Computed values

Task: estimate the DSH result for V_{O}^{0} in La2OS2 in Ibam, #72 (30-site supercell) (remark: doubtful: the moment doesn't fit the electron count, so bands are partly filled on this k-mesh).
Answer: calculated largest gap near E_F 1.884 eV, calculated E_LUMO − E_HOMO 0.000 eV, net spin magnetisation per cell 1 Bohr magnetons and largest atomic spin magnetic moment 0.071 Bohr magnetons

Task: estimate the HSE06 result for Bi substituting for Se (site 2 of 3) in Cd2Zn4S3Se3 in Pmm2 (1 in 6) (remark: doubtful: the cell isn't fully relaxed).
Answer: calculated largest gap near E_F 0.768 eV and calculated E_LUMO − E_HOMO 0.000 eV